formula & system & theory & remark & energy change on moving the solute from a substitutional site in bulk NiAl to the segregation site [eV] \\
\hline
Al replacing Ni at the Σ7 (321) symmetric tilt boundary about [$\bar{1}$11] in CsCl-type NiAl & substituting on the most open Ni site, one antisite atom per 0.92 nm² & r²SCAN & not checked against measurements & -0.89 \\